Simulation summary

According to AM05, monoclinic Zr4Ta2Si3C2 (space group C2) (remark: doubtful: it includes the strain energy of another functional's geometry) has a mixing energy relative to Zr4Ta2C5 and Zr4Ta2Si5 in the C2/m structure of 197.3 meV/atom. At the rev-vdW-DF2 level, tetragonal ThZrN2I2 (space group P4mm) shows a directional harmonic mean hole mass ⟨1/mh*⟩⁻¹ of 0.488 m_0 and a mixing energy relative to ThNI and ZrNI in the P4/nmm structure of 43.90 meV/atom.